| Formula | Symmetry | System | Theory | Remark | Result |
|---|---|---|---|---|---|
| PbRuTeO6 | P312 | P = 10 GPa | DFT-LDA | - | magnetic moment per atom 0.2 μB/atom |
| zinc-blende BeSe | F-43m | +1.2% equibiaxial strain in (111) | GFN1-xTB (tight binding) | - | atomic volume 17 Å³/atom |
| LiH4WNS4 | I-4 | - | GW (G0W0@r2SCAN) | - | computed E_g (direct) 3.789 eV |
| WRuCoCu | Pmmm | - | HSE06 hybrid DFT | - | DOS within ~0.2 eV of E_F 0.221 states/eV per atom; mean carrier speed at the Fermi energy 5.105 10⁵ m/s |
| ScAl4Sb5 | I-4 | - | r2SCAN meta-GGA | - | static relative permittivity 12 |
| Mn2CoGe | F-43m | shear strain of +4.5% between the [110] and [001] directions | r2SCAN+rVV10 | doubtful: the run may have ended in a false, metastable or unconverged electronic or spin state | DOS within ~0.2 eV of E_F 0.530 states/eV per atom; mean carrier speed at the Fermi energy 3.935 10⁵ m/s; spin polarisation near the Fermi level -29.00 %; largest local magnetic moment (spin contribution) 3.762 μ_B; strain energy per atom 6.097 meV atom⁻¹; stress in shear 3.415 GPa |
| TaOBr2I | C2/m | - | r2SCAN+D3(BJ) | doubtful | CBM effective mass 3.25 m_e |
| zircon-type HfSiO4 | - | -2% [110] uniaxial strain | DFT (PBEsol) | - | strain energy per atom 2.165 meV atom⁻¹; stress along the uniaxial loading direction (positive for tension) -3.188 GPa |
| TlYTe2 | R3m | - | r2SCAN meta-GGA | - | lowest zone-centre optic mode frequency (negative when imaginary) 42.04 cm-1 |
| RbLi2As | Fm-3m | - | DFT-LDA | doubtful | CBM effective mass 0.16 m_e |
| LuCoIrGe2 | I-4m2 | - | DFT (PBEsol) | - | enthalpy of formation -0.6 eV/atom |
| ZrTiSnSe6 | P3m1 | +0.5% uniaxial strain along [0001] | HSE06+D3 | - | unit cell dimension a 3.716 Å; c 18.90 Å; crystal density 5.375 g/cm3; mean distance to the closest neighbouring atom 2.642 Å; minimum first-shell distance around Se 2.582 Å; longest Se–X distance (X = first-shell neighbor) 2.673 Å |